{"formula": "Cr2SnO5", "sg": "Pnna", "xc": "r²SCAN+U+rVV10", "ρ_calc [g/cc]": 5.94, "signed distance to the hull of all other phases (positive above) [meV/atom]": 120}
{"formula": "MgSnTe4Tl2", "sg": "#121", "xc": "r²SCAN+rVV10", "ρ_calc [g/cc]": 6.73, "signed distance to the hull of all other phases (positive above) [meV/atom]": -11, "atomisation energy per atom [eV atom⁻¹]": 2.98}
{"formula": "AuPd2V", "sg": "#139", "xc": "DFT-r2SCAN", "ρ_calc [g/cc]": 12.53, "signed distance to the hull of all other phases (positive above) [meV/atom]": -34, "atomisation energy per atom [eV atom⁻¹]": 4.35, "DOS at E_F [per eV per atom]": 0.47}
{"formula": "AgS2Sb", "sg": "#91", "xc": "DFT-r2SCAN", "ρ_calc [g/cc]": 5.45, "signed distance to the hull of all other phases (positive above) [meV/atom]": 30, "atomisation energy per atom [eV atom⁻¹]": 3.06, "expt.": "AgS2Sb (miargyrite, C2/c): density = 5.26 g/cm³"}
{"formula": "Al3C2", "sg": "#164", "xc": "DFT-r2SCAN", "ρ_calc [g/cc]": 3.03, "signed distance to the hull of all other phases (positive above) [meV/atom]": 345, "atomisation energy per atom [eV atom⁻¹]": 5.06, "DOS at E_F [per eV per atom]": 0.11}
{"formula": "CrF6O3RuTc", "sg": "#158", "xc": "r²SCAN+U", "ρ_calc [g/cc]": 4.75, "signed distance to the hull of all other phases (positive above) [meV/atom]": -6}
{"formula": "Na2NbTe5Ti2", "sg": "#25", "xc": "DFT-r2SCAN", "ρ_calc [g/cc]": 5.66, "signed distance to the hull of all other phases (positive above) [meV/atom]": 52, "atomisation energy per atom [eV atom⁻¹]": 3.77, "DOS at E_F [per eV per atom]": 0.22}
{"formula": "Ca5Cu6O12", "sg": "P2/c", "xc": "r²SCAN+U", "ρ_calc [g/cc]": 4.58, "signed distance to the hull of all other phases (positive above) [meV/atom]": 2}
{"formula": "GeMnTi6", "sg": "#187", "xc": "DFT-r2SCAN", "ρ_calc [g/cc]": 5.32, "signed distance to the hull of all other phases (positive above) [meV/atom]": 71, "atomisation energy per atom [eV atom⁻¹]": 4.61, "DOS at E_F [per eV per atom]": 0.74}
{"formula": "Li2NiSi2", "sg": "#164", "xc": "DFT-PBEsol", "ρ_calc [g/cc]": 3.02, "signed distance to the hull of all other phases (positive above) [meV/atom]": 63, "DOS at E_F [per eV per atom]": 0.17}
{"formula": "Sr2YMnO5", "sg": "P4/nmm", "xc": "r²SCAN+U", "ρ_calc [g/cc]": 5.24, "signed distance to the hull of all other phases (positive above) [meV/atom]": 55}
{"formula": "ZrWMoO7", "sg": "P21", "xc": "r²SCAN+rVV10", "ρ_calc [g/cc]": 6.81, "signed distance to the hull of all other phases (positive above) [meV/atom]": 30, "atomisation energy per atom [eV atom⁻¹]": 6.72, "DOS at E_F [per eV per atom]": 0.05}